compound & system & functional & remark & net Pt growth per cycle (200 °C) [atoms/nm²] & net Si growth per cycle (200 °C) [atoms/nm²] & net Pt growth per cycle (300 °C) [atoms/nm²] & net Si growth per cycle (300 °C) [atoms/nm²] \\
\hline
thermal ALD of PtSi on Si-terminated PtSi(011) (axes b < a < c) from Pt(CH3)2(cod), then SiHCl3, then H2 & doses: 10 Pa for 2 s then 100 Pa for 10 s then 100 Pa for 10 s, with 5 s purges, cod: 1,5-cyclooctadiene & a mean-field microkinetic model on optB88-vdW//rev-vdW-DF2 (worse than guessing on published processes) & this model missed its lab check; growth from the precursor alone may be false; the model has no sink for the precursor's carbon, so any that stays limits growth; some by-products' volatility is assumed; no growth of PtSi, with solid C favoured; that may be false, as this functional puts deposition too far uphill & 0.00 & 0.00 & 0.00 & 0.00 \\